Simulation summary

Rb2PdO2 [Cmc21]
functional: DFT-r2SCAN
direction-averaged hole mass mh (harmonic mean): 2.241 m_e

tribarium tungstate [C2/m]
functional: DFT-r2SCAN
direction-averaged hole mass mh (harmonic mean): 1.881 m_e

NiTaO4 [I41md]
functional: N12-SX
direction-averaged hole mass mh (harmonic mean): 1.640 m_e
largest atomic spin magnetic moment: 0.905 μB

RbCrSe2 [P-3m1]
functional: DFT-r2SCAN
direction-averaged hole mass mh (harmonic mean): 0.708 m_e
largest atomic spin magnetic moment: 3.209 μB

Cs3RbPd2Se4 [Cm]
functional: vdW-DF-cx
direction-averaged hole mass mh (harmonic mean): 1.224 m_e

FrK2AgAu2Bi2 [C2/m]
functional: DFT-r2SCAN
remark: doubtful
direction-averaged hole mass mh (harmonic mean): 0.354 m_e

ZrSn2S5Se [Cm], nanosheet, 2 layers
functional: DFT (LDA)
direction-averaged hole mass mh (harmonic mean): 0.252 m_e

BaPbSrCaTe4 [P2/m]
functional: TPSS
direction-averaged hole mass mh (harmonic mean): 0.563 m_e

BiSe2Cl4 [P-1]
functional: r2SCAN+D3(BJ)
direction-averaged hole mass mh (harmonic mean): 1.162 m_e

ScIn2AlGaN5 [Cm]
functional: DFT-PBEsol
remark: doubtful
direction-averaged hole mass mh (harmonic mean): 0.602 m_e

Na2Pb2S3 [C2/m]
functional: DFT (LDA)
direction-averaged hole mass mh (harmonic mean): 0.400 m_e

Al4AsSb3 [I-42m]
functional: DFT-r2SCAN
direction-averaged hole mass mh (harmonic mean): 0.213 m_e
polycrystalline shear modulus in the Voigt-Reuss-Hill approximation: 35.06 GPa
E_Hill: 88.08 GPa
elastic stiffness constant C11: 92.85 GPa
elastic stiffness constant C12: 43.85 GPa
elastic stiffness constant C13: 43.99 GPa

InGaF6 [R-3]
functional: GAM
remark: doubtful
direction-averaged hole mass mh (harmonic mean): 3.881 m_e

LuScS2Br2 [Pmm2]
functional: rVV10
direction-averaged hole mass mh (harmonic mean): 0.577 m_e
polycrystalline shear modulus in the Voigt-Reuss-Hill approximation: 20.00 GPa
E_Hill: 48.80 GPa
Hill-averaged Poisson ratio: 0.220

Be6NiO8 [Fm-3m]
functional: DFT-HSE06
remark: doubtful
direction-averaged hole mass mh (harmonic mean): 1.282 m_e

Cd2SeS [P3m1]
functional: DFT-r2SCAN
direction-averaged hole mass mh (harmonic mean): 0.324 m_e

Ba2HgO3 [C2/c]
functional: DFT-PBEsol
remark: doubtful
direction-averaged hole mass mh (harmonic mean): 2.077 m_e

Cr2Ag2SbS6 [C2/m]
functional: DFT (LDA)
remark: doubtful: the gap is so narrow that the bands may be inverted
direction-averaged hole mass mh (harmonic mean): 0.797 m_e

Mg2Cd6TeSSe6 [P1]
functional: DFT-r2SCAN
direction-averaged hole mass mh (harmonic mean): 0.413 m_e
mixing energy relative to MgCd3SSe3 and MgCd3TeSe3 in the Cm structure: 1.081 meV/atom

Mg2GeSiN4 [Pmn21]
functional: OFR2
remark: doubtful
direction-averaged hole mass mh (harmonic mean): 1.414 m_e

Mg2AgInS4 [Cm]
functional: LMBJ
remark: doubtful
direction-averaged hole mass mh (harmonic mean): 1.189 m_e

Hg2SeS [P21/m]
functional: r2SCAN+D3(BJ)
remark: doubtful
direction-averaged hole mass mh (harmonic mean): 0.736 m_e

Li2Sn3PbCl10 [P1]
functional: DFT-PBEsol
remark: doubtful
direction-averaged hole mass mh (harmonic mean): 1.124 m_e

bismuthinite (bismuth sulfide) [Pnma]
functional: TPSS
direction-averaged hole mass mh (harmonic mean): 2.449 m_e